The etch step (*O)SiF3 + HF(g) → *OH + SiF4(g) (HF breaking the last Si-O back bond, with a neighbouring group of the surface as the proton's relay; once the site has reacted with 2 HF) on amorphous SiO2 with 4.1 OH per nm² (at a site where one Si atom starts bonded to F at 1.56, F at 1.57, F at 1.57, O at 1.60 Å, 1.45 nm² cell) was studied in transition-state theory on RPBE//r2SCAN+rVV10 (remark: r2SCAN+rVV10 missed its lab check on barriers; a lower path may exist; one patch of a glass that a learned potential made; one site of one small amorphous model; the surface is metastable, as it has a lower form), where its log10 r (r in s⁻¹ per free site) from the gas phase at 1 Torr, 25 °C equals -11.1, its log10 r (r in s⁻¹ per free site) from the gas phase at 1 Torr, 250 °C equals -5.8, its log10 r (r in s⁻¹ per free site) from the gas phase at 1 Torr, 600 °C equals -2.9, its lg(k/s⁻¹) at 25 °C, reactant already adsorbed equals -4.2 and its lg(k/s⁻¹) at 250 °C, reactant already adsorbed equals 2.4.

The etch step (*Si)SiHCl2 + HF(g) → *SiH + SiHCl2F(g) (HF breaking the last Si-Si back bond) on H-Si(111) surface with each top Si atom singly terminated (in-plane cell area of 1.15 nm²) was studied in transition-state theory on HSE06-D3(BJ)//r2SCAN+rVV10 with a ωB97M-V cluster correction (remark: r2SCAN+rVV10 missed its lab check on barriers), where its log₁₀ of the barrier-crossing rate (s⁻¹ per free site) from the gas phase at 25 °C and 1 Torr equals -21.6, its log₁₀ of the barrier-crossing rate (s⁻¹ per free site) from the gas phase at 250 °C and 1 Torr equals -11.2, its log₁₀ of the barrier-crossing rate (s⁻¹ per free site) from the gas phase at 600 °C and 1 Torr equals -5.5, its log10 of the rate constant in s⁻¹ for passage from the adsorbed state through the TS at 25 °C equals -15.2 and its log10 of the rate constant in s⁻¹ for passage from the adsorbed state through the TS at 250 °C equals -3.8.